Computed values

crystal, space group, theory, remark, alloy formation enthalpy from the Fm-3m parent compounds LaSb and LaBi [meV/atom]
La2BiSb, P4/mmm, SCAN, doubtful: it includes the strain energy of another functional's geometry, 2.425